Simulation summary

| crystal | system | theory | remark | result |
|---|---|---|---|---|
| a-GaZnO (Ga:Zn = 1:2) | Ga atom (bonded to 4 O; 3.70 Å from the defect) at an O vacancy (charge 0; the missing O was bonded to 1 Ga and 3 Zn; nearest metals Zn at 1.7 Å, Zn at 1.8 Å, Zn at 1.9 Å, Ga at 3.0 Å and Zn at 3.2 Å) | HSE06 on r2SCAN geometries | such values missed their lab check; a learned potential made the glass; includes a lasting rearrangement of the glass | ⁷¹Ga quadrupolar coupling constant C_Q 12.8 MHz |
| a-InGaO (In:Ga = 3:1) | O atom (bonded to 3 In and 1 Ga; 3.52 Å from the defect) at an O vacancy (charge +2; the missing O was bonded to 3 In; nearest metals In at 2.4 Å, In at 2.6 Å, In at 2.8 Å, In at 2.8 Å and Ga at 2.9 Å) | LAK on r2SCAN geometries | such values missed their lab check; a learned potential made the glass | ¹⁷O NMR quadrupolar coupling parameter C_Q 2.30 MHz |
| the gas-phase protolysis SiCl(CH3)3 + CH3SH → Si(CH3)3(SCH3) + HCl | - | transition-state theory with Eckart tunneling on r2SCAN-D4//ωB97X-D3(BJ) | the same calculation in ωB97M-V missed its lab check on rates | log10 k at 100 °C (high-pressure limit, k in cm³ molecule⁻¹ s⁻¹) -33.3; log10 k at 200 °C (high-pressure limit, k in cm³ molecule⁻¹ s⁻¹) -29.3; log10 k at 300 °C (high-pressure limit, k in cm³ molecule⁻¹ s⁻¹) -26.7; log10 k at 400 °C (high-pressure limit, k in cm³ molecule⁻¹ s⁻¹) -24.9 |
| amorphous phase of In-Ga-Zn-O with 2:1:1 cation stoichiometry | O atom (bonded to 3 In; to 4 In without the defect; 3.04 Å from the defect) at an O vacancy with one H 3.4 Å away (charge -1; as H on metal; the missing O was bonded to 3 In and 1 Zn; the metals nearest to the vacant site are Ga at 1.6 Å, In at 1.7 Å, In at 2.4 Å, Zn at 3.0 Å and In at 3.6 Å) | r2SCAN | such values missed their lab check; a learned potential made the glass; metals trap two of the electrons, and in HSE06 such forms are almost never as stable as charge +1 | ¹⁷O NMR quadrupolar coupling parameter C_Q -5.36 MHz; quadrupole asymmetry parameter η 0.74 |